Calculated properties

When Nb4MnFe5Al2 in Amm2 is calculated with GGA-PBEsol, the density of states within about 0.4 eV of the Fermi level is 0.943 states/eV per atom, the spin polarisation near the Fermi level is 19.70 %, the shear modulus (Hill average) is 107.2 GPa, the Young's modulus (Hill average) is 274.9 GPa, the highest zone-centre vibration of the computed cell is 449.9 cm⁻¹ and the largest spin moment on one atom is 1.568 μB.

When a (100) slab of ordered Mg$_{0.5}$Hg$_{0.5}$Te in Pmn2$_{1}$, No. 31 (9.2 Å thin film) is calculated with r²SCAN, the electron affinity is 3.8 eV.

When a (110) slab of CrRuIrGa in F$\bar{4}$3m, No. 216 (6.3 Å thin film) is calculated with r²SCAN (remark: not the ground state; doubtful), the surface energy is 2.4 J/m2.

When ZrNb$_{2}$Pt in Ama2, No. 40 is calculated with GGA-PBEsol, the calculated band gap is 0.0 eV.

When the (010) surface of Nb2W2Mo in Fmm2 (6.8 Å film) is calculated with r2SCAN+rVV10, the work function is 4.8 eV.

We ran r²SCAN on Sc2MnRh3 in Cmmm and found that its density of states within about 0.2 eV of the Fermi level is 0.287 states/eV per atom, its spin polarisation near the Fermi level is 21.81 % and its largest spin moment on one atom is 3.986 μB.

When a (110) slab of Ni$_{4}$Si in I4/m, No. 87 (3.8 Å thin film) is calculated with HSE, the work function is 4.8 eV.

When BaPt$_{3}$ in R$\bar{3}$m, No. 166 is calculated with r2SCAN+SOC (remark: doubtful), the mean Fermi velocity is 4.977 10⁵ m/s.

When a (101) slab of ScTi$_{2}$Co$_{3}$ in P4/mmm, No. 123 (11.3 Å thin film) is calculated with r²SCAN (remark: doubtful), the net moment is 0.4 μB/atom.

When a (010) slab of ordered CoSn$_{0.5}$Ge$_{0.5}$ in P2$_{1}$/c, No. 14 (9.4 Å thin film) is calculated with r²SCAN, the surface energy is 1.6 J/m2.

We ran MS-PBEl on Sc substituting for Nb (site 2 of 3) in Nb3WS8 in Cm (1 in 9) and found that its density of states within about 0.4 eV of the Fermi level is 0.486 states/eV per atom.

When Nb$_{10}$Ge$_{7}$ in P$\bar{3}$1m, No. 162 is calculated with r2SCAN+SOC, the density of states within about 0.4 eV of the Fermi level is 0.494 states/eV per atom.

We ran PET-OMat-S (machine-learned potential) on Ti$_{2}$NbMo$_{3}$ in Amm2, No. 38 and found that its bulk modulus is 181 GPa.

When the (11-20) surface of NbWSi2C4 in P3m1 (4.7 Å film) is calculated with r2SCAN+SOC, the density of states within about 0.2 eV of the Fermi level is 0.201 states/eV per atom.

When a thin (10$\bar{1}$0)-oriented layer of ordered YPt$_{2}$In$_{0.5}$Al$_{0.5}$ (with a thickness of about 8 Å) is calculated with GGA-PBEsol, the work function is 3.9 eV.

When a (111) slab of L12 NbRh$_{3}$ (8.9 Å thin film) is calculated with GGA-PBEsol, the surface energy is 2.7 J/m2.